Simulation summary

Within DFT-PBEsol, a (10-10)-oriented slab of Fe3 Ga1 (thickness ≈ 13 Å, Ti substituted for the outermost Fe) (remark: doubtful) is found to have a DOS near E_F (about ±0.2 eV) of 0.858 states/eV per atom, a spin polarization around the Fermi energy of -25.29 % and a maximum site-projected spin moment of 2.195 μB. An As_P center (next to 1 B) in trigonal Al1 B1 In1 P3 [P3m1] (1 out of 27) was studied in hybrid DFT (HSE06), where its theoretical largest E_g near the Fermi energy equals 1.055 eV and its theoretical E_gap (HOMO-LUMO) equals 1.055 eV. Ag2PbBr4 [C2/m] was studied in DFT (r2SCAN), where its average volume per atom equals 31.6 Å^3/atom. Within SG4, the (100) surface of W5Ag2 [C2/m] (9.2 Å film) (remark: doubtful: it includes the strain energy of another functional's geometry) is found to have a surface formation energy of 1.74 J/m^2. A neutral Vac_As center in cubic As1 F6 Na1 Rb2 [Fm-3m] (40 atoms per supercell, pure elements as reference) was studied in MS1 (remark: doubtful: it includes the strain energy of another functional's geometry), where its defect formation enthalpy ΔH_f equals 5.39 eV. Within DFT-PBEsol, a Si_Ge center (site 3 of 5) in trigonal Ge11 Sn1 [P31m] (1 out of 66) is found to have a theoretical E_gap (HOMO-LUMO) of 0.000 eV. The (110) surface plane of orthorhombic Ca1 Rh1 Zn1 [Pnma] (film 11.1 angstroms in thickness) was studied in vdW-DF3-opt1 (remark: doubtful: it includes the strain energy of another functional's geometry), where its surface formation energy equals 1.38 J/m^2. Within SevenNet-l3i5 (machine-learned potential), orthorhombic ordered Mg0.75Zn0.25O [Imm2] is found to have an average volume per atom of 11.5 Å^3/atom.